Computed values

Ni7PtSi8 [P-1], (-111) surface, no spin; r2SCAN+rVV10; work function φ: 4.74 eV
In1 Sb1 Te3(11-20) surface [R3m, rhombohedral]; DFT (r2SCAN); surface energy γ: 0.28 J m-2
sodium uranium fluoride (NaUF6) [Fm-3m, cubic], (100) slab; the study of adsorption in HSE06+D4 (starting from r2SCAN+rVV10's structures); CO adsorption energy (HSE06+D4): -0.21 eV
potassium copper oxide (KCuO) [I4/mmm, tetragonal]; derived from HSE06, and from the study of self-trapping (r2SCAN, with the carrier's self-interaction removed), with any spin-orbit correction; computed conduction band minimum relative to the small hole polaron level, with any spin-orbit correction to Eg: 2.36 eV
ZrMn4Ni15 intermetallic [P4/mmm, tetragonal]; DFT (r2SCAN); elongation of the Wulff polyhedron: 1; equilibrium morphology flatness: 1.06; mean specific surface energy of the Wulff polyhedron: 2.25 J m-2; formation energy of a 5-nanometer particle: -0.023 eV/atom; Wulff shape sphericity Ψ: 0.95
copper iridium sulfide (Cu3Ir3S8) [R-3m, rhombohedral], neutral sulfur vacancy defect (VS), μ_S at the S-rich limit; DFT (r2SCAN); defect formation enthalpy ΔHf: 1.83 eV
CoAl2 [Fd-3m], interstitial B; DFT (r2SCAN); binding energy Eb of one inserted B atom: -0.07 eV; relaxation volume Ω_rel of an interstitial boron atom: 11.1 Å^3; change in total magnetization of the cell upon insertion of one B atom: 0.00 Bohr magnetons
Mg1 O4 Te1 [P2_1/c, monoclinic]; HSE06+D3; computed energy gap: 3.61 eV